orthorhombic ordered Cd₀.₇₅Hg₀.₂₅Se₀.₇₅S₀.₂₅ [Amm2] was studied in GGA-PBEsol, where its isotropic shear modulus μ (Hill approximation) equals 15.22 GPa, its Hill-averaged Young's modulus equals 41.74 GPa, its max. Γ phonon freq. (computed cell) equals 259.2 cm⁻¹, its energy of mixing ΔE_mix (reference states: Cd₃HgS₄ and Cd₃HgSe₄, both in space group Amm2) equals 8.999 meV/atom, its isotropic Poisson ratio (VRH) equals 0.371 and its v_L (polycrystal) equals 3.495 km/s.
Within r²SCAN, the rhombohedral Ti₃VCN₃ (112̄0) surface [R3m] (5.9 Å film) is found to have an avg. NN distance r_NN of 1.969 angstrom, a slab thickness between the outermost nuclei of 4.508 angstrom and a smallest interatomic separation of 1.880 angstrom.
A neutral vacant Ra site (VRa) in tetragonal Li₂RaGeSe₄ [I4̄2m] (32-atom cell) was studied in r²SCAN (remark: doubtful), where its total spin magnetic moment of the cell equals 1.925 Bohr magnetons.
orthorhombic PtCu₅Zn₆ [Immm] was studied in HSE, where its density of states within about 0.4 eV of the Fermi energy equals 0.221 states/eV per atom.
Within SOGGA, the hexagonal GdCuGe (112̄0) surface [P6₃/mmc] (8.4 Å film) (remark: doubtful: it includes the strain energy of another functional's geometry) is found to have a surface energy σ of 1.69 J m-2.
Within r²SCAN, the cubic TiVCoAl (110) surface [F4̄3m] (6.3 Å film) (remark: doubtful) is found to have a net spin moment of 0.75 Bohr magnetons per atom.
Within SevenNet-0 (machine-learned potential), monoclinic PdFe₆ [C2/m] is found to have a formation enthalpy of -0.05 eV/atom.
Within r²SCAN, thenardite-type cadmium orthosilicate is found to have an average volume per atom of 12.5 Å³ per atom.
the trigonal BaY₂S₃ (101̄0) surface [P3̄m1] (6.9 Å film) was studied in HSE, where its density of states within about 0.2 eV of the Fermi energy equals 0.411 states/eV per atom.
A Cd-for-La substitution (CdLa) in rhombohedral Ba₂LaTaO₆ [R3̄] (1 in 4) was studied in r2SCAN+D3(BJ)-ATM (remark: doubtful: it includes the strain energy of another functional's geometry), where its substitution energy equals 7.34 eV.
monoclinic TiSbP₃ [Pm] was studied in HSE, where its average volume per atom equals 18.6 Å³ per atom.
the orthorhombic Ag₂SiSe₃ (100) surface [Cmc2₁] (18.0 Å film) was studied in HLE16, where its EA equals 5.21 eV.